HfCoSn in P-62m | DFT-r2SCAN | shear modulus 79 GPa | Young's modulus 202 GPa
pyrochlore yttrium hafnate in Fd-3m | DFT-r2SCAN | shear modulus 103 GPa | Young's modulus 260 GPa
TiWO4 in I41/amd | r2SCAN+U | shear modulus 125 GPa | Young's modulus 328 GPa
HfZr2N4 in Pnma | DFT-r2SCAN | shear modulus 102 GPa | Young's modulus 262 GPa
Cs3SnTe3 in C2/c | r2SCAN+rVV10 | shear modulus 8 GPa | Young's modulus 20 GPa
CsNaGa2H8 in R-3 | DFT-r2SCAN | shear modulus 6 GPa | Young's modulus 15 GPa
Hf2NbC3 in Immm | DFT-r2SCAN | shear modulus 208 GPa | Young's modulus 496 GPa
Sc2GeSe in R-3m | DFT-r2SCAN | shear modulus 50 GPa | Young's modulus 125 GPa